Computed values

Within SevenNet-l3i5 (machine-learned potential), Ta3VC2Si2 (Pm) is found to have a lowest optical phonon at the zone centre (negative if imaginary) of 100.1 cm⁻¹.